First-principles data

chalcopyrite-type CuPN2 was studied in DD-RSH-CAM, where its theoretical band gap equals 4.30 eV. Within r²SCAN, rhombohedral Sn2Pb3Sr3O2 (R-3m) (1/1 superlattice) is found to have a theoretical band gap of 0.00 eV. rhombohedral NiCsS2 (R-3m) was studied in PBEsol+DMFT, where its theoretical band gap equals 0.00 eV. Within HSE, orthorhombic InFeCrY2 (Pmmm) (1/1 superlattice) is found to have a theoretical band gap of 0.00 eV. tetragonal MoVTi8 (P4/m) (1/1 superlattice) was studied in revTPSS, where its theoretical band gap equals 0.00 eV. Within HSE, tetragonal Ga2Te3 (I41md) is found to have a theoretical band gap of 1.76 eV. Measurements on Ga2Te3 (F-43m) find a band gap of 1.1 eV (298 K). Within PBEsol+DMFT, hexagonal CoLa (P63/mmc) is found to have a theoretical band gap of 0.00 eV. Within DFT-LDA, orthorhombic SnCu2STe2 (Imm2) is found to have a theoretical band gap of 0.00 eV. Within HSE, Ta2MoFe (P4/mmm) is found to have a theoretical band gap of 0.00 eV. Within GGA-PBEsol, tetragonal Ir2VTa (P4/mmm) (2/2 superlattice) is found to have a theoretical band gap of 0.00 eV. orthorhombic RhIrSi2 (Pmn21) (2/2 superlattice) was studied in DFT-LDA, where its theoretical band gap equals 0.00 eV. orthorhombic PbSnRh10 (Cmmm) (2/2 superlattice) was studied in GGA-PBEsol, where its theoretical band gap equals 0.00 eV.